When ScMnPt2 (1 0 0) [I4/mmm, no. 139] (8.2 Å slab) is calculated with GGA-PBEsol, the surface formation energy is 1.87 J/m^2.
When RhPtCu2 (11-20) [R3m, no. 160] (8.0 Å slab) is calculated with SOGGA (remark: doubtful: it includes the strain energy of another functional's geometry), the surface formation energy is 2.38 J/m^2.
When AgInSn (11-20) [R3m, no. 160] (8.4 Å slab) is calculated with HSE (remark: doubtful: it includes the strain energy of another functional's geometry), the surface formation energy is 0.29 J/m^2.
When Rh3CuGa4 (1 0 0) [I4/mmm, no. 139] (10.1 Å slab) is calculated with MACE-MPA-0 (machine-learned potential), the surface formation energy is 0.90 J/m^2.
We ran MACE-MPA-0 (machine-learned potential) on BaRhPd2Ga4 (11-20) [R-3m, no. 166] (6.4 Å slab) and found that its surface formation energy is 0.77 J/m^2.
When CaPtGa2 (0 1 0) [Cmcm, no. 63] (10.1 Å slab) is calculated with r²SCAN+SOC, the surface formation energy is 0.88 J/m^2.
When Zn3STe2 (1 0 0) [Imm2, no. 44] (12.4 Å slab) is calculated with HSE, the surface formation energy is 0.27 J/m^2.
When CoPtGe4 (11-20) [R-3m, no. 166] (8.1 Å slab) is calculated with HSE (remark: doubtful: it includes the strain energy of another functional's geometry), the surface formation energy is 1.13 J/m^2.
When the (001) surface of MgPd2As [Cmcm] (3.6 Å film) is calculated with GGA-PBEsol, the surface formation energy is 1.48 J/m^2.
We ran r²SCAN on FeRhCu2 (1 0 0) [I-4m2, no. 119] (5.5 Å slab) and found that its surface formation energy is 2.14 J/m^2.
When the (100) surface of Ti3GaAl2 [C2/m] (8.4 Å film) is calculated with GGA-PBEsol, the surface formation energy is 2.28 J/m^2.
We ran GGA-PBEsol on the (10-11) surface of HfNi6Ge6 [P6/mmm] (11.4 Å film) and found that its surface formation energy is 1.48 J/m^2.
When Pb4SnS4Te (11-20) [R3m, no. 160] (6.3 Å slab) is calculated with WC (remark: doubtful: it includes the strain energy of another functional's geometry), the surface formation energy is 0.48 J/m^2.
We ran LDA on the (110) surface of pyrite-type GeN2 [Pa-3] (5.0 Å film) (remark: doubtful: it includes the strain energy of another functional's geometry) and found that its surface formation energy is 2.65 J/m^2.
We ran GGA-PBEsol on Cs2CeCl6 (0001) [P-3m1, no. 164] (6.0 Å slab) and found that its surface formation energy is 0.06 J/m^2.
When V7Ge (1 0 0) [I4/mmm, no. 139] (8.4 Å slab) is calculated with GGA-PBEsol, the surface formation energy is 2.55 J/m^2.
We ran r²SCAN on La3Pd2Sn4 (0 1 0) [C2/m, no. 12] (7.0 Å slab) and found that its surface formation energy is 1.02 J/m^2.
When the (100) surface of YHfSb [P4/nmm] (8.5 Å film) is calculated with TM, the surface formation energy is 1.65 J/m^2.
We ran rMS-RPBEl on La2PtPd (11-20) [R-3m, no. 166] (6.3 Å slab) (remark: doubtful: it includes the strain energy of another functional's geometry) and found that its surface formation energy is 0.94 J/m^2.
We ran HISS on the (100) surface of Cu3InSe4 [I-42m] (14.0 Å film) (remark: doubtful: it includes the strain energy of another functional's geometry) and found that its surface formation energy is 0.69 J/m^2.
We ran BLYP on Y4Pd2Ag (10-11) [R-3m, no. 166] (4.2 Å slab) (remark: doubtful: it includes the strain energy of another functional's geometry) and found that its surface formation energy is 0.85 J/m^2.
We ran PET-MAD-S 1.6 (machine-learned potential) on CsCuF3 (1 0 0) [I4/mcm, no. 140] (12.9 Å slab) and found that its surface formation energy is 0.31 J/m^2.
We ran GGA-PBEsol on ZrBi (0 0 1) [P4/nmm, no. 129] (12.5 Å slab) and found that its surface formation energy is 0.32 J/m^2.
We ran rVV10 on the (001) surface of YNiAu [P21/c] (13.7 Å film) (remark: doubtful: it includes the strain energy of another functional's geometry) and found that its surface formation energy is 1.50 J/m^2.
We ran BEEF-vdW on PbCdSnTe3 (0 1 0) [Imm2, no. 44] (6.3 Å slab) (remark: doubtful: it includes the strain energy of another functional's geometry) and found that its surface formation energy is 0.17 J/m^2.
We ran GGA-PBEsol on CoPt2Ni4 (1 1 0) [C2/m, no. 12] (10.0 Å slab) and found that its surface formation energy is 2.66 J/m^2.
We ran r²SCAN on Sr2Mn2SnO8 (1 1 0) [C2/m, no. 12] (5.2 Å slab) and found that its surface formation energy is 0.90 J/m^2.
We ran GGA-PBEsol on the (101) surface of CoCuSn4 [P4/mmm] (14.4 Å film) and found that its surface formation energy is 0.68 J/m^2.
We ran r²SCAN on Pt3Al (3 1 1) [Pm-3m, no. 221] (3.5 Å slab) (remark: doubtful: the cells may differ in a second way, such as a distortion that only some of them made, so their differences needn't come from the stated change) and found that its surface formation energy is 2.09 J/m^2.
When Al3B2As5 (11-20) [R3m, no. 160] (5.6 Å slab) is calculated with PET-OMAD-S (machine-learned potential), the surface formation energy is 0.55 J/m^2.
We ran GGA-PBEsol on V2MoMn (1 1 0) [F-43m, no. 216] (4.2 Å slab) and found that its surface formation energy is 3.02 J/m^2.
We ran r²SCAN on VMnCoSi (1 1 0) [F-43m, no. 216] (4.0 Å slab) (remark: doubtful: it includes the strain energy of another functional's geometry) and found that its surface formation energy is 2.31 J/m^2.